{"compound": "Ti-doped monoclinic HfO₂ (P21/c) with 6.25% of cation sites substituted", "system": "ε_xx = ε_yy = 0% referred to the polar phase's (111) plane, this phase's own lowest-energy orientation, one SQS realization, Hf₃₀Ti₂O₆₄", "method": "r²SCAN+rVV10", "remark": "the monoclinic phase is strongly distorted", "cell volume per cation [Å3]": 34.63, "average in-plane normal stress, (σ_1 + σ_2)/2, tension positive [GPa]": 2.3}
{"compound": "the (-113) twin boundary in monoclinic HfO2", "method": "r2SCAN meta-GGA", "remark": "not checked against measurements; may depend on the cell's size", "specific grain boundary energy [J m-2]": 1.351, "boundary excess volume V_xs per unit area [Å]": 0.13}
{"compound": "alpha-AlF₃ (01-12), 6-fold coordinated site", "system": "ligand transfer F* + Hacac → acac* + HF, which hands acac to a top Al atom (originally bonded to 6 F), 1.92 nm² supercell", "method": "transition-state theory on RPBE//r²SCAN+rVV10", "remark": "r2SCAN+rVV10 missed its lab check on barriers; a lower path may exist; the barrier may be largely the molecule's release from another site", "log10 of the first-order rate constant in s⁻¹ for reaction of the adsorbed reactant at 150 °C": -14.9, "log10 of the first-order rate constant in s⁻¹ for reaction of the adsorbed reactant at 250 °C": -9.7, "log10 of the first-order rate constant in s⁻¹ for reaction of the adsorbed reactant at 350 °C": -6.1}
{"compound": "sphalerite-structure Al₀.₈₃Sc₀.₁₇N:Lu (12.5 at.% of cations)", "system": "fully relaxed Al₃₄Sc₈Lu₆N₄₈ supercell, one special quasi-random structure", "method": "r²SCAN+rVV10", "remark": "not checked against measurements", "lattice parameter a [Å]": 4.539}
{"compound": "HF adsorbed on Mo(110)-(2×1)-O with 0.5 ML O in threefold hollows", "system": "coverage 0.89 per nm², reacted: split into F (on Mo) and H (on Mo), 1 F-H bond opened", "method": "vdW-DF2", "remark": "not checked against measurements; other products may be lower", "reactive chemisorption energy, gas-phase reference (negative = exothermic) [eV]": -1.18}
{"compound": "LaIrGe", "space_group": "I41md", "system": "r2SCAN structure", "method": "HSE06 + Boltzmann transport with a constant mean free path", "remark": "not checked against measurements", "transverse ordinary magnetoresistance Δρ/ρ_0 (three-axis mean, B × mean free path = 100 T·nm) [%]": 1.5, "transverse ordinary magnetoresistance Δρ/ρ_0 (three-axis mean, B × mean free path = 1000 T·nm) [%]": 34, "longitudinal Lorentz-force magnetoresistance Δρ/ρ_0 (three-axis mean, B × mean free path = 100 T nm) [%]": 0.58, "longitudinal Lorentz-force magnetoresistance Δρ/ρ_0 (three-axis mean, B × mean free path = 1000 T nm) [%]": 7.8}
{"compound": "wurtzite CoO(0001) with 5.7 bridging OH per nm² (a model of cobalt's native oxide)", "system": "reaction HfCl4 → HfCl3* + Cl*, 1.40 nm² cell", "method": "optB88-vdW//r²SCAN+rVV10", "remark": "not checked against measurements; this method nearly closes the oxide's gap", "reaction energy with the products still adsorbed and the surface annealed, referenced to the separated reactants [eV]": -3.28}
{"compound": "gaseous dmp", "system": "name: 3-dimethylaminopropyl radical", "method": "ωB97X-D3(BJ)", "lowest net charge of one CH₂ group from Hirshfeld population analysis [e]": -0.02, "most positive stockholder (Hirshfeld) charge on a single CH₂ moiety [e]": 0.05, "net atomic charge of nitrogen in the Hirshfeld scheme [e]": -0.15, "partial charge per CH₃ group (Hirshfeld) [e]": 0.06, "minimum Hirshfeld spin population on a single CH₂ group": 0.01, "highest CH₂ group spin population (Hirshfeld)": 0.85}
{"compound": "initially clean buckled-dimer Si(100)-p(2×2) with 10.2 Cl atoms added per nm²", "system": "one impact of a neutral 25 eV Ar atom, incident along the normal, on a line that passes 1.55 Å from Cl 0.7 Å below the top and 1.81 Å from Cl 1.9 Å below the top, slab at 0 K, at the moment of the greatest force on the projectile", "method": "r2SCAN meta-GGA", "remark": "not checked against measurements; one trajectory, not a mean", "potential energy referenced to the undisturbed surface and a distant projectile [eV]": 7.10}
{"compound": "the aqueous cleavage of the In-N bond of In(OH)F(H2O)-NHIn(OH)2(H2O) (a cluster model of InN) by HCl", "system": "3 further explicit waters, etchant at 1 mol/L, its parts already together, a path on which the metal first binds the new group", "method": "ωB97M-V/SMD//B3LYP-D4", "remark": "this method missed its lab check; the metal has fewer neighbors than in many solids, so may react far more easily than its film; the metal may hold too few waters; ωB97M-V's barriers on metals are below measured ones; forms with a further bridge, which can be much lower, were left out", "ΔG‡ component at 25 °C from the electronic energy in vacuum [kJ/mol]": 66.0, "implicit-solvent correction to the activation free energy at 25 °C [kJ/mol]": 3.4, "ZPE part of the Gibbs barrier (25 °C) [kJ/mol]": -1.3, "thermal enthalpy contribution to ΔG‡ at 25 °C [kJ/mol]": -1.3, "ΔG‡ − ΔH‡ at 25 °C (entropic term, −TΔS‡) [kJ/mol]": 2.4}
{"compound": "amorphous Ga-Zn oxide (Ga:Zn = 1:2)", "system": "O atom (bonded to 2 Ga and 2 Zn; 3.38 Å from the defect) at an O vacancy (charge 0; the missing O was bonded to 2 Ga and 2 Zn; nearest metals Ga at 1.6 Å, Ga at 1.7 Å, Zn at 2.6 Å, Zn at 2.8 Å and Zn at 3.3 Å)", "method": "LAK on r²SCAN geometries", "remark": "such values missed their lab check; a learned potential made the glass; includes a lasting rearrangement of the glass", "¹⁷O quadrupole coupling C_Q (eQV_zz/h) [MHz]": -2.48}
{"compound": "Ir(111) with 1.0×10¹⁴ cm⁻² Br adsorbed on the terrace", "system": "etch step *IrBr2 + *Br → IrBr3(g) (the Ir is an adatom, and takes Br from the terrace), 1.02 nm² supercell", "method": "r²SCAN+rVV10", "remark": "not checked against measurements; the open-shell product is less sure; the product is barely a minimum", "ΔE_des of the gaseous product [eV]": 4.99}
{"compound": "reactant complex of the gas-phase ligand exchange Ru(EtCp)(dmpd) + AlH3 → RuH(EtCp) + AlH2(dmpd)", "system": "singlet; dmpd: 2,4-dimethylpentadienyl", "method": "ωB97M-V//ωB97X-D3(BJ)", "remark": "not checked against measurements", "H − H(separated reactants) at 298 K [kJ/mol]": -83.5}
{"compound": "baddeleyite (ZrO₂)", "system": "C_O-V_O, charge -1, spin 1/2, on the O site with 4 Zr at a mean 2.21 Å and the O site with 3 Zr at a mean 2.09 Å, about C1 symmetry, nucleus: Zr with 5 O at 2.07 to 2.32 Å and 1 C at 2.10 Å, 3.47 Å from the atom with the most spin", "method": "DD-PBE0 on HSE06 geometries", "remark": "hardly checked against measurements for such a metal; the orbital term is left out, and may be large; the isotropic part lacks core polarization", "⁹¹Zr anisotropic hyperfine coupling constant b (A∥ = a + 2b) [MHz]": -7.27}
{"compound": "bare (100) face of TiN", "system": "reaction [C6H6N]* + MoCl5 → Cl* + [C6H6N]MoCl4 at a full inhibitor layer of aniline (bound by aniline → C6H6N* + ½ H2; 4.5 per nm²), supercell area 1.78 nm², p_gas = 10 Pa", "method": "transition-state theory on rev-vdW-DF2//r²SCAN+rVV10", "remark": "not checked against measurements; from a constrained structure, not a true saddle; its electronic state is in doubt; other bonds change too; the adsorbed precursor is ionized, so this holds only at about one per cell; the top may be a constrained point on the way into the layer; with estimated vibrations", "log k (base 10, k in s⁻¹) for the surface reaction from the adsorbed state at 400 °C": -4.0}
{"compound": "gas-phase reaction Y(mmp)3 → Y(mmp)2 + mmp", "system": "mmp: 1-methoxy-2-methyl-2-propoxo", "method": "ωB97M-V//PBE0-D3(BJ)", "remark": "not checked against measurements; the functionals disagree widely", "bond dissociation enthalpy (BDE) at 298 K [kJ/mol]": 558.3, "reaction Gibbs free energy at 298 K and 1 bar [kJ/mol]": 494, "reaction Gibbs free energy at 500 K and 1 bar [kJ/mol]": 448, "reaction Gibbs free energy at 700 K and 1 bar [kJ/mol]": 403}
{"compound": "the aqueous cleavage of the Al-N bond of Al(OH)2(H2O)-NHAl(OH)2(H2O) (a cluster model of AlN) by H3PO4", "system": "3 further explicit waters, etchant at 1 mol/L, a path on which the metal first binds the new group", "method": "ωB97M-V/C-PCM//B3LYP-D4", "remark": "this method missed its lab check; the metal has fewer neighbors than in many solids, so may react far more easily than its film; the metal may hold too few waters; ωB97M-V's barriers on metals are below measured ones; forms with a further bridge, which can be much lower, were left out", "ΔG‡(25 °C, largest rise from reactants or any earlier minimum) [kJ/mol]": 50.4, "log10 of the pseudo-first-order Eyring rate constant per bond in s⁻¹ at 25 °C and 1 mol/L etchant": 4.0}
{"compound": "amorphous multicomponent oxide with In, Ga and Zn cations in a mole ratio of 2:2:1", "system": "H atom (of a hydroxyl; nearest O at 0.996 and 1.67 Å; its O has Ga at 1.86 Å (which has 4 O), Ga at 1.92 Å (6 O)) at interstitial H (charge +1; as a hydroxyl; nearest metals Ga at 2.3 Å, Ga at 2.4 Å, Ga at 2.6 Å, Zn at 2.7 Å and In at 2.7 Å)", "method": "r2SCAN meta-GGA", "remark": "such values missed their lab check, which had only other elements; a learned potential made the glass", "²H quadrupolar coupling constant (C_Q) [MHz]": 0.197, "quadrupolar asymmetry parameter η_Q": 0.10}
{"compound": "oxygen interstitial in low-density a-InGaZnO₄ with a density of 5.53 g cm⁻³", "system": "at a site where it rests at charge 0 as a peroxide ion, with O bonded to Zn at 1.89 Å, In at 2.10 Å, and O bonded to Ga at 1.88 Å, Zn at 2.13 Å, Fermi level at the conduction band minimum, against ½O2", "method": "DD-PBE0", "remark": "a learned potential made the glass; not checked against measurements, and a related check on crystals missed; a single hole may be bound too weakly; one site in one model; includes a lasting rearrangement of the glass", "charged-state formation energy (q = -1) [eV]": 0.09}
{"compound": "Ce-doped polar orthorhombic HfO₂ (Pca2₁) with Ce on 12.5% of cation sites", "system": "(001) thin film under 0% biaxial strain, one quasirandom Hf₂₈Ce₄O₆₄ supercell", "method": "DFT-LDA", "remark": "not checked against measurements", "lattice parameter a [Å]": 5.218, "b-axis length [Å]": 5.032, "c-axis lattice constant [Å]": 5.061}
{"compound": "beta-Si₃N₄", "system": "C_Si-C_Si, charge state -2, Cs symmetry", "method": "PBEsol at r²SCAN's lattice", "remark": "further local modes may be missing", "⟨d(C–N)⟩ (other C of the defect pair, 3 neighbors, 84-site cell, 1 k-point) [Å]": 1.467, "interatomic distance d_C–N averaged over 3 N atoms adjacent to one member of the defect's C pair (single-k-point calculation, 84-site supercell) [Å]": 1.468}
{"compound": "gaseous Nb(NtBu)(NEt2)", "system": "name: (tert-butylimido)(diethylamido)niobium", "method": "ωB97M-V//ωB97X-D3(BJ)", "remark": "a ground state's spin is unsure", "spin multiplicity of the ground state": 3}
{"compound": "gas-phase reaction Mo(CO)5 + SiF(OH)(OSiH3)2 → MoH(OSiF(OSiH3)2)(CO)5", "system": "second reactant: a molecular model of a silanol beside a fluoride; surface modeled: silica", "method": "transition-state theory with Eckart tunneling on ωB97M-V//ωB97X-D3(BJ)", "remark": "not checked against measurements", "log10 of the ratio of reaction rate to collision rate at 100 °C in the high-pressure limit": -15.7, "log10 of the ratio of reaction rate to collision rate at 200 °C in the high-pressure limit": -14.0, "log10 of the ratio of reaction rate to collision rate at 300 °C in the high-pressure limit": -12.8, "log10 of the ratio of reaction rate to collision rate at 400 °C in the high-pressure limit": -11.9}
{"compound": "α-quartz SiO₂", "space_group": "#154", "system": "Ge_Si-V_O, charge -1, spin 1/2, about C1 symmetry, nucleus: Si with 4 O at 1.57 to 1.63 Å, 3.27 Å from the atom with the most spin", "method": "DD-PBE0 on HSE06 geometries", "remark": "a lower, rearranged state exists", "atomic spin population (Voronoi partitioning) [electrons]": 0.010}